## SnGaZnAs3 (#44), Ge atom occupying a Ga lattice site
derived from HSE06, and from a hydrogen-like model (on r²SCAN+rVV10's band mass), and from the study of a defect (r²SCAN+rVV10, against HSE06's band edges) results
formation energy ΔE_f of the ionised Ge impurity at E_F = E_C: 0.47 eV